Computed values

hexagonal TiAlB4 (P6/mmm), 2/2 SL | PBEsol | ρ(300 K) 11.6 uOhm cm
tetragonal Au2PdIn (I4/mmm) | PBEsol | ρ(300 K) 8.7 uOhm cm